Computed values

When HCOOH on the Si0.5Ge0.5(100) surface bearing OH on Si and H on Ge of every dimer in the alternate-side configuration (coverage 0.82 per nm², intact) is calculated with r2SCAN+rVV10 (remark: one random arrangement of the alloy), the shortest H-bond length, O-H···O, measured from the adsorbate's H to the acceptor O is 1.63 Å, the largest change in d(C–O) from the free to the adsorbed molecule is -0.034 Å, the largest change in d(O–H) from the free to the adsorbed molecule is 0.031 Å and the largest change in d(C–H) from the free to the adsorbed molecule is 0.000 Å.

When acetic acid adsorbed on α-cristobalite SiO2(101) with 4.9 OCH3 per nm² (coverage 0.61 per nm², intact) is calculated with r2SCAN+rVV10 (remark: distant slab atoms move, so it may depend on the cell's size), the shortest H-bond length, O-H···O, measured from the adsorbate's H to the acceptor O is 1.71 Å, the largest change in d(O–H) from the free to the adsorbed molecule is 0.023 Å, the largest change in d(C–O) from the free to the adsorbed molecule is -0.016 Å and the largest change in d(C–H) from the free to the adsorbed molecule is 0.008 Å.

When aniline adsorbed on Si(111), with one OH on each top Si atom (coverage 0.87 per nm², intact) is calculated with r2SCAN+rVV10 (remark: an idealized termination), the shortest donor-H-to-acceptor distance in O-H···N hydrogen bonds from the surface is 1.78 Å, the largest change in d(C–N) from the free to the adsorbed molecule is 0.014 Å and the largest change in d(N–H) from the free to the adsorbed molecule is 0.011 Å.